Computed values

SiOₓ (amorphous, x = 1.75, cell formula Si₄₀O₇₀), reaction Si-O + H2 → Si-H + H-O of one molecule with one Si-O bond, for one representative 1.62 Å Si–O bond, attacked Si coordinated by 4 O, leaving O by 2 Si, Si–O–Si angle 125° by r2SCAN+rVV10 (remark: the glass is a bond-switching model) => zero-point vibrational energy correction for the pre-reactive complex with respect to the separated molecule and glass 0.15 eV, change in zero-point energy from the isolated gas molecule and empty glass to the transition state 0.13 eV, ΔZPE of reaction (vs. free molecule + bare glass) 0.27 eV
La atom dissolved interstitially in amorphous Ta₃₉Al₁₄N₄₇, optimized from starting points in the largest free-volume pockets, avg. over sites by DFT-r2SCAN (remark: this method missed its lab check; a learned potential made the glass; other atoms move most in some hops; single hops understate the barrier to diffusion) => single-hop diffusion barrier, easiest hop 2.41 eV, transition-state solution energy for the easiest hop, relative to bulk lanthanum 2.77 eV
gaseous RuOBr3, name: tribromooxoruthenium by binary-encounter-Bethe (BEB) theory on G0W0 levels//ωB97X-D3(BJ) (remark: not checked against measurements) => total electron ionization (EI) cross-section maximum 18.9 Å², incident electron energy at maximum ionization cross section 68 eV
a single Pd adatom on bare rutile TiO2(110), unreacted with the surface by DFT-PBEsol (remark: the same calculation in r2SCAN+rVV10 missed its lab check; depends on the slab's thickness) => adatom adsorption energy vs. free atom, sign chosen so that positive means bound 1.86 eV